When HfCl4 adsorbed on a full inhibitor layer of benzenethiol (bound by PhSH → C6H5* + S* + ½ H2; 2.0 per nm²) on clean W(110) surface (cell footprint 1.48 nm²) is calculated with transition-state theory on r2SCAN+rVV10 (remark: not checked against measurements; with estimated vibrations), the Arrhenius activation energy for molecular desorption (250 °C) is 1.25 eV, the log10 of the attempt frequency for molecular desorption in s⁻¹ at 250 °C is 18.3, the log10 k_des (k_des in s⁻¹) for desorption of the intact molecule at 150 °C is 3.4, the log10 k_des (k_des in s⁻¹) for desorption of the intact molecule at 250 °C is 6.2 and the log10 k_des (k_des in s⁻¹) for desorption of the intact molecule at 350 °C is 8.2.
We ran transition-state theory on rev-vdW-DF2//r2SCAN+rVV10 on tetrakis(dimethylamido)hafnium adsorbed on a full inhibitor layer of 1,2,4-triazole (bound by triazole + NH2* → C2H2N3* + NH3; 3.4 per nm²), less one molecule per cell, on amorphous Si3N4 surface with 4.3 NH2 nm⁻² and 4.3 NH nm⁻² (cell footprint 1.16 nm²) (remark: not checked against measurements; one patch of a glass that a learned potential made; the slab has a lower form; with estimated vibrations) and found that its Arrhenius activation energy for molecular desorption (250 °C) is 0.99 eV, its log10 k_des (k_des in s⁻¹) for desorption of the intact molecule at 150 °C is 10.6 and its log10 k_des (k_des in s⁻¹) for desorption of the intact molecule at 250 °C is 12.9.
We ran transition-state theory on r2SCAN+rVV10 on bis(cyclopentadienyl)dihydridomolybdenum adsorbed on a full inhibitor layer of bis(dimethylamino)dimethylsilane (bound by SiMe2(NMe2)2 + H* → SiC4H12N* + C2H7N; 2.1 per nm²) on amorphous SiO2 with 4.1 OH per nm² (1.45 nm² cell) (remark: not checked against measurements; one patch of a glass that a learned potential made; the slab has a lower form; with estimated vibrations) and found that its Arrhenius activation energy for molecular desorption (250 °C) is 0.68 eV, its log10 of the attempt frequency for molecular desorption in s⁻¹ at 250 °C is 17.0, its log10 k_des (k_des in s⁻¹) for desorption of the intact molecule at 150 °C is 8.9, its log10 k_des (k_des in s⁻¹) for desorption of the intact molecule at 250 °C is 10.5 and its log10 k_des (k_des in s⁻¹) for desorption of the intact molecule at 350 °C is 11.5.
We ran transition-state theory on optB88-vdW//r2SCAN+rVV10 on (cyclopentadienyl)tris(dimethylamido)hafnium adsorbed on a full inhibitor layer of 3-hexyne (bound by hexyne → C6H9* + ½ H2; 2.7 per nm²), less one molecule per cell, on clean Cu(111) surface (cell footprint 1.48 nm²) (remark: not checked against measurements; with estimated vibrations) and found that its Arrhenius activation energy for molecular desorption (250 °C) is 1.07 eV, its log10 k_des (k_des in s⁻¹) for desorption of the intact molecule at 150 °C is 6.4, its log10 k_des (k_des in s⁻¹) for desorption of the intact molecule at 250 °C is 8.8 and its log10 k_des (k_des in s⁻¹) for desorption of the intact molecule at 350 °C is 10.5.